[PBEsol] Tc2MnGe (Fm-3m): max. current spin polarization P_max over all directions (e–ph scattering only) = 0.00 %, unsigned mean current spin polarisation with phonon scattering alone = 0.00 %, electron-phonon resistivity at 300 K along the direction of highest conductivity = 17.18 μΩ cm
[PBEsol] FeIr (R-3m): max. current spin polarization P_max over all directions (e–ph scattering only) = 0.00 %, unsigned mean current spin polarisation with phonon scattering alone = 0.00 %, electron-phonon resistivity at 300 K along the direction of highest conductivity = 9.19 μΩ cm